compound & space group & theory & electron mass (at 13° from [011]) [m_e] & electron mass (at 25° from [11−1]) [m_e] \\
\hline
Mo$_{5}$O$_{12}$F$_{3}$ & P1, #1 & r²SCAN+U & 0.32 & 0.47 \\